Computed values

[PBE+D3(BJ)] In4Te2SeS (Pm), sheet, 2 layers: electron affinity (EA) = 4.38 eV
[GGA-PBE] TaTlS₃ (No. 62), (010) surface, 7.1 Å film: electron affinity (EA) = 3.94 eV
[GGA-PBEsol] titanium dioxide(B) (No. 12), (100) surface, 11.7 Å film: electron affinity (EA) = 4.70 eV; vs observed: TiO2 (phase not stated): electron affinity 4.1 eV
[vdW-DF] dreyerite (bismuth vanadate), (110) surface, 7.8 Å film: electron affinity (EA) = 5.23 eV
[PBE+D3] hexagonal lithium phosphide (No. 194), (112̄0) surface, 8.5 Å film: electron affinity (EA) = 3.09 eV
[WC] TiSiC₂ (No. 156), (112̄0) surface, 6.4 Å film: electron affinity (EA) = 3.51 eV
[r²SCAN] calcium fluoride (CaF₂) (No. 62), (010) surface, 5.3 Å film: electron affinity (EA) = 1.03 eV
[HSE06@PBE] bismuth selenide (Bi₂Se₃) (No. 62), (010) surface, 8.2 Å film: electron affinity (EA) = 4.05 eV
[PBE0@PBE] MgO (Fm-3m), (110) surface, 6.0 Å film: electron affinity (EA) = 2.20 eV; vs observed: MgO (Fm-3m): electron affinity 1.2 eV
[GGA-PBE] Hf₄Se₃S₅, free-standing 2D crystal: electron affinity (EA) = 5.14 eV
[GGA-PBE] MgZn3O4 (P3m1), (11-20) surface, 4.9 Å film: electron affinity (EA) = 3.98 eV
[r²SCAN] cesium peroxide (CsO) (No. 71), (010) surface, 12.7 Å film: electron affinity (EA) = 0.73 eV
[PBE+D3(BJ)] MoWSe₄ (No. 12), free-standing 2D crystal, 2 layers: electron affinity (EA) = 3.83 eV
[r²SCAN] SnPbI₆ (No. 146), free-standing 2D crystal, 1 layer: electron affinity (EA) = 5.33 eV
[GGA-PBEsol] MoWS₂Se₂ (No. 8), free-standing 2D crystal, 1 layer (remark: doubtful): electron affinity (EA) = 3.53 eV
[SCAN] rutile tin dioxide, (110) surface, 10.1 Å film: electron affinity (EA) = 6.53 eV; vs observed: SnO2 (P42/mnm): electron affinity 4.45 eV
[r²SCAN] SnSb₂Te₄ (No. 166), free-standing 2D crystal, 1 layer: electron affinity (EA) = 4.21 eV
[GGA-PBEsol] BeGePAs (R3m), (11-20) surface, 7.5 Å film: electron affinity (EA) = 4.85 eV
[GGA-PBEsol] SnPbSSe (No. 160), (112̄0) surface, 8.5 Å film: electron affinity (EA) = 3.56 eV
[PBE0@PBE] beta-NaFeO2-type magnesium silicon nitride, (100) surface, 7.9 Å film: electron affinity (EA) = 1.91 eV
[HSE] galena (lead sulfide), (001) surface, 14.6 Å film: electron affinity (EA) = 3.27 eV; vs observed: PbS (Fm-3m): electron affinity 4.6 eV (300 K)
[GGA-PBE] ZrSiC₂ (No. 160), (112̄0) surface, 6.6 Å film: electron affinity (EA) = 2.53 eV
[GGA-PBE] GST (Ge₂Sb₂Te₅) (No. 8), (010) surface, 12.2 Å film: electron affinity (EA) = 4.05 eV
[LDA] Ge₂TeSe, free-standing 2D crystal: electron affinity (EA) = 3.55 eV